According to r²SCAN, CaAl (Cmcm, no. 63) (remark: doubtful: it relaxed to a cell whose proportions differ from the given one's by over 8%) has a formation enthalpy of -0.3 eV per atom.
At the PBEsol level, Mn3Si (trimanganese silicide) (Pm-3n, no. 223) shows a formation enthalpy of -0.3 eV per atom. Experiment gives Mn3Si (Fm-3m) a formation enthalpy of -137 kJ/mol (298 K).
At the r²SCAN level, Ga3AlBP5 (Imm2, no. 44) shows a formation enthalpy of -0.4 eV per atom.
At the r²SCAN level, SrNbF7 (P21/m, no. 11) shows a formation enthalpy of -3.7 eV per atom.